Simulation summary

- surface-chlorinated α-Al2O3(0001) with terminal Cl and bridging OH coverages of 5.1 and 5.1 nm⁻², respectively, etch step *AlCl + HF(g) → *AlCl-F + H (on 1 O) (HF splitting its H-F bond), 1.37 nm² supercell: transition-state theory on RPBE//r2SCAN+rVV10 (remark: not checked against measurements; the saddle may be that of another motion) log10 of the rate of crossing the barrier in s⁻¹ (from the gas at 1 Torr, per free site, 25 °C) -5.1, log10 of the rate of crossing the barrier in s⁻¹ (from the gas at 1 Torr, per free site, 250 °C) -1.9, log10 of the rate of crossing the barrier in s⁻¹ (from the gas at 1 Torr, per free site, 600 °C) -0.2